DFT results

Crystal; Space group; Theory; Result
Ag3MnCr2Se6; C2/m; DFT (r2SCAN); "average atomic basin volume of silver from Bader analysis 19.1 Å3; average atomic basin volume of manganese from Bader analysis 11.6 Å3; average atomic basin volume of chromium from Bader analysis 10.9 Å3; average atomic basin volume of selenium from Bader analysis 24.8 Å3"
Cu6GaSi; Pmm2; DFT (r2SCAN); "average atomic basin volume of copper from Bader analysis 11.5 Å3; average atomic basin volume of gallium from Bader analysis 12.6 Å3; average atomic basin volume of silicon from Bader analysis 13.4 Å3"
KTl2AsCl6; R-3; r2SCAN+rVV10; "average atomic basin volume of potassium from Bader analysis 20.7 Å3; average atomic basin volume of thallium from Bader analysis 34.2 Å3; average atomic basin volume of arsenic from Bader analysis 13.7 Å3; average atomic basin volume of chlorine from Bader analysis 31.8 Å3"
Hf3Re2Tl; P4/mmm; DFT (r2SCAN); "average atomic basin volume of hafnium from Bader analysis 13.9 Å3; average atomic basin volume of rhenium from Bader analysis 23.5 Å3; average atomic basin volume of thallium from Bader analysis 25.9 Å3"